Within DFT (PBE), MgZnF4 in I41/a is found to have a mh* (harmonic average over directions) of 4.088 m_0. Al4P2AsSb in Pmm2 was studied in r2SCAN meta-GGA, where its mh* (harmonic average over directions) equals 0.365 m_0. LaBiAl2O6 in P4/nbm, #125 was studied in PBE+D3(BJ), where its mh* (harmonic average over directions) equals 1.003 m_0. Si3Ge5 in P-43m, #215 was studied in DFT-LDA, where its mh* (harmonic average over directions) equals 0.126 m_0. Within r2SCAN meta-GGA, PbCdSe2 in I4/mcm, #140 is found to have a mh* (harmonic average over directions) of 0.294 m_0. Sc7InN8 in P2/m, #10 ([001] axis strained uniaxially by -3.6%) was studied in DFT (PBE) (remark: doubtful: the gap is so narrow that the bands may be inverted), where its mh* (harmonic average over directions) equals 0.387 m_0. YInAl2O6 in R32, #155 was studied in AM05, where its mh* (harmonic average over directions) equals 0.747 m_0. ScAlO3 (scandium orthoaluminate) in I4/mcm, #140 was studied in r2SCAN meta-GGA (remark: doubtful), where its mh* (harmonic average over directions) equals 1.125 m_0. Within DFT (PBE), SiGe5N8 in Pm (+1% biaxial strain in the (001) plane) (remark: doubtful) is found to have a mh* (harmonic average over directions) of 1.671 m_0 and an E_strain of 2.380 meV per atom. CaCdHg6S8 in P-42m, #111 (pressurized to 8 GPa) was studied in GLLB-SC, where its mh* (harmonic average over directions) equals 0.307 m_0. KNaI2 in R-3m was studied in DFT (PBEsol), where its mh* (harmonic average over directions) equals 0.893 m_0, its GH equals 7.37 GPa, its isotropic Young's modulus in the Voigt–Reuss–Hill (VRH) scheme equals 18.91 GPa, its C11 equals 22.74 GPa and its C12 equals 8.59 GPa. Ba2ZrTiO6 in Fm-3m, #225 was studied in DFT-LDA, where its mh* (harmonic average over directions) equals 1.173 m_0.